{"compound": "P out-diffusion at Si-terminated IrSi(011)", "system": "axes b < a < c, 1.3 P atoms/nm², from its most stable site up to 2.15 Å deep to that on the surface", "method": "rev-vdW-DF2 + harmonic transition-state theory", "remark": "not checked against measurements; a host atom moved far off its site; metastable, as a structure with a displaced host atom lies over 1 eV lower; a lower route may have been missed; the saddle leads to a state with a displaced host atom", "log10 of the rate constant in s⁻¹ (200 °C)": 10.6, "log10 of the rate constant in s⁻¹ (300 °C)": 11.0, "log10 of the rate constant in s⁻¹ (400 °C)": 11.3}
{"compound": "F migration (inward) at tetragonal MoSi2(112) (Si termination)", "system": "F overlayer of areal density 9.7 nm⁻² (8 atoms per cell), most weakly held atom penetrating from its optimal site no more than 2.15 Å beneath the surface to its optimal site 2.15 to 4.3 Å beneath it, remainder left adsorbed", "method": "RPBE + harmonic transition-state theory on rescaled rev-vdW-DF2 geometries and vibrations", "remark": "not checked against measurements; a whole plane shifted sideways, so it may depend on the slab's size; a lower route may have been missed", "log10 of the rate constant in s⁻¹ (200 °C)": -0.1, "log10 of the rate constant in s⁻¹ (300 °C)": 2.1, "log10 of the rate constant in s⁻¹ (400 °C)": 3.7}
{"compound": "N diffusion toward the bulk at the Ru(10-10) surface", "system": "N overlayer of areal density 4.3 nm⁻² (3 atoms per cell), most weakly held atom penetrating from its optimal site no more than 2.15 Å beneath the surface to its optimal site 2.15 to 4.3 Å beneath it, remainder left adsorbed", "method": "r2SCAN+rVV10 + harmonic transition-state theory on rescaled rev-vdW-DF2 geometries and vibrations", "remark": "not checked against measurements", "log10 of the rate constant in s⁻¹ (200 °C)": -11.6, "log10 of the rate constant in s⁻¹ (300 °C)": -7.4, "log10 of the rate constant in s⁻¹ (400 °C)": -4.4}
{"compound": "C migration toward the interior of TiSi at its Si/Ti-terminated (210) facet", "system": "axes b < c < a, 1.0 C atoms/nm², from its most stable site up to 2.15 Å deep to that 2.15 to 4.3 Å deep", "method": "rev-vdW-DF2 + harmonic transition-state theory", "remark": "not checked against measurements; a host atom moved far off its site", "log10 of the rate constant in s⁻¹ (200 °C)": -7.5, "log10 of the rate constant in s⁻¹ (300 °C)": -4.0, "log10 of the rate constant in s⁻¹ (400 °C)": -1.5}
{"compound": "outward diffusion of H at the Sc-terminated ScSi(010) surface", "system": "axes c < a < b, the most weakly bound atom of an adsorbed layer of 10.3 H atoms/nm² (6 per cell), with the others left on the surface, from its most stable site up to 2.15 Å deep to that on the surface, no tunneling", "method": "r2SCAN+rVV10 + harmonic transition-state theory on rescaled rev-vdW-DF2 geometries and vibrations", "remark": "not checked against measurements", "log10 of the rate constant in s⁻¹ (200 °C)": 8.4, "log10 of the rate constant in s⁻¹ (300 °C)": 9.2, "log10 of the rate constant in s⁻¹ (400 °C)": 9.8}
{"compound": "As2Se3 in non-crystalline form", "system": "reaction As-Se + HF → As-F + H-Se of one molecule with one As-Se bond, a single typical 2.4 Å bond between the attacked As (bound to 3 Se) and the leaving Se (bound to 2 As, bond angle 106°)", "method": "transition-state theory on r2SCAN+rVV10", "remark": "not checked against measurements; a learned potential made the glass; may be several orders of magnitude too high; the highest of 2 saddles; a higher saddle may lie on the way; no tunnelling or back reaction", "log10 of the rate constant in s⁻¹ (once the molecule is beside the bond, 25 °C)": -8.1, "log10 of the rate per bond in s⁻¹ (in equilibrium with the gas at 1 bar, 25 °C)": -9.4}
{"compound": "migration of atomic oxygen into the Rh(211) stepped surface", "system": "4 O adatoms per cell (5.6 per nm²), the least tightly bound one going from its lowest-energy adsorbed state to its lowest-energy absorbed state up to 2.15 Å deep, the rest staying on the surface", "method": "r2SCAN+rVV10 + harmonic transition-state theory on rescaled rev-vdW-DF2 geometries and vibrations", "remark": "not checked against measurements; the slab may have a lower magnetic state", "log10 of the rate constant in s⁻¹ (200 °C)": -13.6, "log10 of the rate constant in s⁻¹ (300 °C)": -9.0, "log10 of the rate constant in s⁻¹ (400 °C)": -5.8}
{"compound": "N out-diffusion at the Mo(100) surface", "system": "adsorbed nitrogen at 5.0 atoms per nm² (4 per cell), only the most loosely bound atom below the surface, moving from its most favorable site between 2.15 and 4.3 Å deep to the most favorable one at most 2.15 Å deep", "method": "r2SCAN+rVV10 + harmonic transition-state theory on rescaled rev-vdW-DF2 geometries and vibrations", "remark": "not checked against measurements", "log10 of the rate constant in s⁻¹ (200 °C)": -11.4, "log10 of the rate constant in s⁻¹ (300 °C)": -7.1, "log10 of the rate constant in s⁻¹ (400 °C)": -4.1}
{"compound": "Y2Si2O7 in non-crystalline form", "system": "reaction Y-O + NH3 → Y-NH2 + H-O of one molecule with one Y-O bond, single typical site, bond length 2.3 Å, first shell of target Y: 7 O, of leaving O: 1 Si and 3 Y, angles to the bond at O: 98°, 105°, 129°", "method": "transition-state theory on r2SCAN+rVV10", "remark": "not checked against measurements; a learned potential made the glass; other bonds change too; may be several orders of magnitude too high; the search is unsure in glasses with a metal; the attacked bond doesn't fully break; no tunnelling or back reaction", "log10 of the rate constant in s⁻¹ (once the molecule is beside the bond, 25 °C)": -28.3, "log10 of the rate per bond in s⁻¹ (in equilibrium with the gas at 1 bar, 25 °C)": -35.6}
{"compound": "inward migration of S at the Al3Ti(110) surface with Al termination", "system": "S at 1.4 atoms/nm², initial state the most stable surface site, final state the most stable site 2.15–5 Å beneath the surface", "method": "rev-vdW-DF2 + harmonic transition-state theory", "remark": "not checked against measurements; the saddle leads to a state with a displaced host atom", "log10 of the rate constant in s⁻¹ (200 °C)": -36.9, "log10 of the rate constant in s⁻¹ (300 °C)": -28.2, "log10 of the rate constant in s⁻¹ (400 °C)": -22.2}
{"compound": "GeSe in non-crystalline form", "system": "reaction Ge-Ge + HF → Ge-F + H-Ge of one molecule with one Ge-Ge bond, single Ge–Ge bond (2.62 Å) chosen for a low TS energy, attacked Ge with 2 Se and 2 Ge neighbours, leaving Ge with 1 Se and 2 Ge neighbours at angles of 81° and 101° to the bond", "method": "transition-state theory on r2SCAN+rVV10", "remark": "not checked against measurements; a learned potential made the glass; other bonds change too; may be several orders of magnitude too high; no tunnelling or back reaction", "log10 of the rate constant in s⁻¹ (once the molecule is beside the bond, 25 °C)": 3.2, "log10 of the rate per bond in s⁻¹ (in equilibrium with the gas at 1 bar, 25 °C)": -7.9}
{"compound": "inward diffusion of N at the Si-terminated NbSi2(10-12) surface", "system": "the most weakly bound atom of an adsorbed layer of 4.9 N atoms/nm² (5 per cell), with the others left on the surface, from its most stable site on the surface to that up to 2.15 Å deep", "method": "r2SCAN+rVV10 + harmonic transition-state theory on rescaled rev-vdW-DF2 geometries and vibrations", "remark": "not checked against measurements", "log10 of the rate constant in s⁻¹ (200 °C)": -0.9, "log10 of the rate constant in s⁻¹ (300 °C)": 1.5, "log10 of the rate constant in s⁻¹ (400 °C)": 3.3}
{"compound": "GeSe2 in non-crystalline form", "system": "reaction Ge-Se + HCl → Ge-Cl + H-Se of one molecule with one Ge-Se bond, attack on the Ge of an GeSe3 unit at one 2.5 Å bond chosen for a low saddle point, leaving Se shared by 2 Ge with a bridging angle of 93°", "method": "transition-state theory on r2SCAN+rVV10", "remark": "not checked against measurements; a learned potential made the glass; may be several orders of magnitude too high; no tunnelling or back reaction", "log10 of the rate constant in s⁻¹ (once the molecule is beside the bond, 25 °C)": 0.8, "log10 of the rate per bond in s⁻¹ (in equilibrium with the gas at 1 bar, 25 °C)": 0.6}
{"compound": "HfSiO4 in non-crystalline form", "system": "reaction Hf-O + H2S → Hf-SH + H-O of one molecule with one Hf-O bond, bond selected as typical, Hf–O distance 2.06 Å, first shell of 6 O for the attacked Hf and 3 Hf for the leaving O, Hf–O–Hf angles involving the bond 111°, 115°", "method": "transition-state theory on r2SCAN+rVV10", "remark": "not checked against measurements; a learned potential made the glass; other bonds change too; may be several orders of magnitude too high; the search is unsure in glasses with a metal; the attacked bond doesn't fully break; no tunnelling or back reaction", "log10 of the rate constant in s⁻¹ (once the molecule is beside the bond, 25 °C)": 2.9, "log10 of the rate per bond in s⁻¹ (in equilibrium with the gas at 1 bar, 25 °C)": -20.7}
{"compound": "La2Si2O7 in non-crystalline form", "system": "reaction Si-O + NH3 → Si-NH2 + H-O of one molecule with one Si-O bond, scission of one typical 1.71 Å bond, first shell of attacked Si: 4 O, of departing O: 2 Si + 1 La, O-centered angles involving this bond 88° and 127°", "method": "transition-state theory on r2SCAN+rVV10", "remark": "not checked against measurements; a learned potential made the glass; other bonds change too; the search is unsure in glasses with a metal; the highest of 2 saddles; includes the molecule's move from another atom, where it may react more easily; rough, as the saddle's unstable mode wasn't resolved; a higher saddle may lie on the way; no tunnelling or back reaction", "log10 of the rate constant in s⁻¹ (once the molecule is beside the bond, 400 °C)": 2.6, "log10 of the rate constant in s⁻¹ (once the molecule is beside the bond, 900 °C)": 7.3}
{"compound": "borosilicate glass (Si30B8O72 model, Si:B = 15:4)", "system": "reaction Si-O + HCl → Si-Cl + H-O of one molecule with one Si-O bond, a single typical 1.61 Å bond between the attacked Si (bound to 4 O) and the leaving O (bound to 2 Si, bond angle 144°)", "method": "transition-state theory on r2SCAN+rVV10", "remark": "not checked against measurements; the glass is a bond-switching model; may be several orders of magnitude too high; rough, as the saddle's unstable mode wasn't resolved; no tunnelling or back reaction", "log10 of the rate constant in s⁻¹ (once the molecule is beside the bond, 25 °C)": -22.1, "log10 of the rate per bond in s⁻¹ (in equilibrium with the gas at 1 bar, 25 °C)": -22.5}